Formula, Space group, Case, Functional, Remark, Density of states within about 0.2 eV of the Fermi level [states/eV per atom]
Ti4AuC2As, P-6m2, "(11-20) surface, 4.6 Å film", DFT-PBEsol, -, 0.625
(001)-oriented ScPdSi surface, "Pnma, orthorhombic", 7.5 Å thick film, DFT-PBEsol, -, 0.838
(010)-oriented InAu₂SnBi surface, "C2/m, monoclinic", 4.4 Å thick film, DFT-HSE06, doubtful, 0.342
YbZnSn, -, "(11-20) film, about 9 Å thick", DFT-r2SCAN, -, 2.199